DFT results

Crystal; System; Functional; Remark; Result
O vacancy in a-InGaZnO4 (quench rate 270 K/ps); N = 168 atoms, sample 1; HSE06 (relaxed in HSE06) + transition-state theory with r²SCAN prefactors; "a learned potential made the glass; not checked against measurements; the highest saddle's energy is only estimated; corrected for the glass's own relaxation"; "log10 of the defect's diffusivity in cm²/s (at 100 °C, Fermi level at the conduction band minimum, with trapping at charge 0) -21.9; log10 of the defect's diffusivity in cm²/s (at 200 °C, Fermi level at the conduction band minimum, with trapping at charge 0) -17.3; log10 of the defect's diffusivity in cm²/s (at 300 °C, Fermi level at the conduction band minimum, with trapping at charge 0) -14.3; log10 of the defect's diffusivity in cm²/s (at 400 °C, Fermi level at the conduction band minimum, with trapping at charge 0) -12.3"
H_i in a-In-Ga-Zn-O (In:Ga:Zn = 4:2:3); N = 168 atoms, sample 2; DD-PBE0 + transition-state theory with r²SCAN prefactors; "a learned potential made the glass; the activation energy is too high, to judge by measurements"; "log10 of the defect's diffusivity in cm²/s (charge +1, at 100 °C) -20.9; log10 of the defect's diffusivity in cm²/s (charge +1, at 200 °C) -16.7; log10 of the defect's diffusivity in cm²/s (charge +1, at 300 °C) -13.9; log10 of the defect's diffusivity in cm²/s (charge +1, at 400 °C) -11.9"
oxygen vacancy in amorphous indium–gallium–zinc oxide (In:Ga:Zn atomic ratio 1:1:4); N = 156 atoms, sample 5; DD-PBE0 + transition-state theory with r²SCAN prefactors; "a learned potential made the glass; not checked against measurements; the highest saddle's energy is only estimated; corrected for the glass's own relaxation"; "log10 of the defect's diffusivity in cm²/s (at 100 °C, Fermi level at the conduction band minimum, with trapping at charge 0) -27.1; log10 of the defect's diffusivity in cm²/s (at 200 °C, Fermi level at the conduction band minimum, with trapping at charge 0) -21.5; log10 of the defect's diffusivity in cm²/s (at 300 °C, Fermi level at the conduction band minimum, with trapping at charge 0) -17.9; log10 of the defect's diffusivity in cm²/s (at 400 °C, Fermi level at the conduction band minimum, with trapping at charge 0) -15.2"
H_i in a-In-Ga-Zn-O (In:Ga:Zn = 2:1:2); N = 161 atoms, sample 3; DD-PBE0 + transition-state theory with r²SCAN prefactors; "a learned potential made the glass; the activation energy is too high, to judge by measurements"; "log10 of the defect's diffusivity in cm²/s (charge +1, at 100 °C) -15.9; log10 of the defect's diffusivity in cm²/s (charge +1, at 200 °C) -13.1; log10 of the defect's diffusivity in cm²/s (charge +1, at 300 °C) -11.2; log10 of the defect's diffusivity in cm²/s (charge +1, at 400 °C) -9.9"
oxygen vacancy in amorphous indium–gallium–zinc oxide (In:Ga:Zn atomic ratio 3:1:2); N = 168 atoms, sample 2; HISS + transition-state theory with r²SCAN prefactors; "a learned potential made the glass; not checked against measurements"; "log10 of the defect's diffusivity in cm²/s (at 100 °C, Fermi level at the conduction band minimum, with trapping at charge 0) -19.1; log10 of the defect's diffusivity in cm²/s (at 200 °C, Fermi level at the conduction band minimum, with trapping at charge 0) -15.3; log10 of the defect's diffusivity in cm²/s (at 300 °C, Fermi level at the conduction band minimum, with trapping at charge 0) -12.9; log10 of the defect's diffusivity in cm²/s (at 400 °C, Fermi level at the conduction band minimum, with trapping at charge 0) -11.3"
an O vacancy in amorphous In-Zn oxide (In:Zn = 1:3); 153-atom sample no. 2; HSE06 + transition-state theory with r²SCAN prefactors; "a learned potential made the glass; not checked against measurements"; "log10 of the defect's diffusivity in cm²/s (charge +2, at 100 °C) -20.6; log10 of the defect's diffusivity in cm²/s (charge +2, at 200 °C) -16.3; log10 of the defect's diffusivity in cm²/s (charge +2, at 300 °C) -13.6; log10 of the defect's diffusivity in cm²/s (charge +2, at 400 °C) -11.6"
a-Ga-Zn-O (Ga:Zn = 1:5) containing an H_i defect; averaged over samples; DD-PBE0 + transition-state theory with r²SCAN prefactors; "a learned potential made the glass; the activation energy is too high, to judge by measurements"; "log10 of the defect's diffusivity in cm²/s (charge +1, at 100 °C) -18.3; log10 of the defect's diffusivity in cm²/s (charge +1, at 200 °C) -14.6; log10 of the defect's diffusivity in cm²/s (charge +1, at 300 °C) -12.3; log10 of the defect's diffusivity in cm²/s (charge +1, at 400 °C) -10.6"
H_i in a-In-Ga-Zn-O (In:Ga:Zn = 1:3:6); N = 154 atoms, sample 2; DD-PBE0 + transition-state theory with r²SCAN prefactors; "a learned potential made the glass; the activation energy is too high, to judge by measurements"; "log10 of the defect's diffusivity in cm²/s (charge +1, at 100 °C) -18.1; log10 of the defect's diffusivity in cm²/s (charge +1, at 200 °C) -14.4; log10 of the defect's diffusivity in cm²/s (charge +1, at 300 °C) -12.0; log10 of the defect's diffusivity in cm²/s (charge +1, at 400 °C) -10.3"
interstitial H in amorphous In-Zn oxide (In:Zn = 1:5); 150-atom sample no. 2; r²SCAN + transition-state theory; "a learned potential made the glass; the activation energy is too high, to judge by measurements"; "log10 of the defect's diffusivity in cm²/s (charge +1, at 100 °C) -17.5; log10 of the defect's diffusivity in cm²/s (charge +1, at 200 °C) -14.1; log10 of the defect's diffusivity in cm²/s (charge +1, at 300 °C) -11.9; log10 of the defect's diffusivity in cm²/s (charge +1, at 400 °C) -10.4"
oxygen vacancy in amorphous indium–gallium–zinc oxide (In:Ga:Zn atomic ratio 1:1:2); N = 162 atoms, sample 4; DD-PBE0 + transition-state theory with r²SCAN prefactors; "a learned potential made the glass; not checked against measurements; corrected for the glass's own relaxation"; "log10 of the defect's diffusivity in cm²/s (charge +2, at 100 °C) -15.8; log10 of the defect's diffusivity in cm²/s (charge +2, at 200 °C) -13.0; log10 of the defect's diffusivity in cm²/s (charge +2, at 300 °C) -11.2; log10 of the defect's diffusivity in cm²/s (charge +2, at 400 °C) -10.0"
an O vacancy in amorphous Ga-Zn oxide (Ga:Zn = 5:1); 174-atom sample no. 2; HISS + transition-state theory with r²SCAN prefactors; "a learned potential made the glass; not checked against measurements"; "log10 of the defect's diffusivity in cm²/s (at 100 °C, Fermi level at the conduction band minimum, with trapping at charge 0) -42.2; log10 of the defect's diffusivity in cm²/s (at 200 °C, Fermi level at the conduction band minimum, with trapping at charge 0) -33.3; log10 of the defect's diffusivity in cm²/s (at 300 °C, Fermi level at the conduction band minimum, with trapping at charge 0) -27.5; log10 of the defect's diffusivity in cm²/s (at 400 °C, Fermi level at the conduction band minimum, with trapping at charge 0) -23.4"
oxygen vacancy in amorphous indium–gallium–zinc oxide (In:Ga:Zn atomic ratio 1:3:2); N = 168 atoms, sample 2; HISS + transition-state theory with r²SCAN prefactors; "a learned potential made the glass; not checked against measurements"; "log10 of the defect's diffusivity in cm²/s (charge +2, at 100 °C) -30.9; log10 of the defect's diffusivity in cm²/s (charge +2, at 200 °C) -24.5; log10 of the defect's diffusivity in cm²/s (charge +2, at 300 °C) -20.4; log10 of the defect's diffusivity in cm²/s (charge +2, at 400 °C) -17.5"
an O vacancy in amorphous In-Ga-Zn oxide (In:Ga:Zn = 5:1:6); 162-atom sample no. 5; HSE06 (relaxed in HSE06) + transition-state theory with r²SCAN prefactors; "a learned potential made the glass; not checked against measurements"; "log10 of the defect's diffusivity in cm²/s (at 100 °C, Fermi level at the conduction band minimum, with trapping at charge 0) -15.5; log10 of the defect's diffusivity in cm²/s (at 200 °C, Fermi level at the conduction band minimum, with trapping at charge 0) -12.4; log10 of the defect's diffusivity in cm²/s (at 300 °C, Fermi level at the conduction band minimum, with trapping at charge 0) -10.5; log10 of the defect's diffusivity in cm²/s (at 400 °C, Fermi level at the conduction band minimum, with trapping at charge 0) -9.1"
H_i in a-In-Ga-Zn-O (In:Ga:Zn = 1:2:1); averaged over samples; HSE06 (relaxed in HSE06) + transition-state theory with r²SCAN prefactors; "a learned potential made the glass; the activation energy is too high, to judge by measurements"; "log10 of the defect's diffusivity in cm²/s (charge +1, at 100 °C) -19.0; log10 of the defect's diffusivity in cm²/s (charge +1, at 200 °C) -15.3; log10 of the defect's diffusivity in cm²/s (charge +1, at 300 °C) -12.9; log10 of the defect's diffusivity in cm²/s (charge +1, at 400 °C) -11.1"
O-site vacancy in 1:2 In:Ga amorphous oxide (cation atomic ratio); averaged over samples; HSE06 (relaxed in HSE06) + transition-state theory with r²SCAN prefactors; "a learned potential made the glass; not checked against measurements"; "log10 of the defect's diffusivity in cm²/s (charge +2, at 100 °C) -21.0; log10 of the defect's diffusivity in cm²/s (charge +2, at 200 °C) -16.7; log10 of the defect's diffusivity in cm²/s (charge +2, at 300 °C) -14.0; log10 of the defect's diffusivity in cm²/s (charge +2, at 400 °C) -12.1"
interstitial H in amorphous Ga-Zn oxide (Ga:Zn = 2:1); 168-atom sample no. 8; HISS + transition-state theory with r²SCAN prefactors; "a learned potential made the glass; the activation energy is too high, to judge by measurements"; "log10 of the defect's diffusivity in cm²/s (at 100 °C, Fermi level at the conduction band minimum, with trapping at charge -1) -28.7; log10 of the defect's diffusivity in cm²/s (at 200 °C, Fermi level at the conduction band minimum, with trapping at charge -1) -22.7; log10 of the defect's diffusivity in cm²/s (at 300 °C, Fermi level at the conduction band minimum, with trapping at charge -1) -18.9; log10 of the defect's diffusivity in cm²/s (at 400 °C, Fermi level at the conduction band minimum, with trapping at charge -1) -16.3"